Task: estimate the HSE06 (partly with r2SCAN force constants) + T-matrix result for beryllium replacing aluminum in sapphire (Al2O3) (charge state +3, Be relaxed off-center) (remark: not checked against measurements; the defect's scattering is probably a little low; a charged defect's resonance can depend on the cell's size).
Answer: lowest resonant phonon-scattering frequency, sharp or broad, from the scattering phase shifts 4.8 THz